DFT (PBEsol) predicts that In2GaAsSb2 [Imm2] has a lowest optical phonon at the zone centre (negative if imaginary) of 38.66 cm⁻¹, a mean lattice thermal conductivity at 300 K of 8.603 W/(m K) and a mean lattice thermal conductivity at 300 K with a single isotope of each element of 8.643 W/(m K).
SCAN+rVV10 predicts that barium aluminum niobate [Fm-3m] (remark: doubtful) has a mean electron effective mass of 1.05 electron masses.